Computed values

When Se diffusion along the coincidence interface of Rh(111) with Al-terminated α-Al2O3(0001) (matched at 3:1 surface cells, rotated by 30°, Al2O3 strained by -2.2% and -2.2%) is calculated with DFT (PBEsol) (remark: the same calculation in r2SCAN missed its lab check; an idealized interface; the cell's two interfaces act on each other across the thin layer), the E(substitutional Se) − E(most stable Se state there) is 0.00 eV and the energy of the Se_Rh–V_Rh pair relative to the most stable Se state there is 0.45 eV.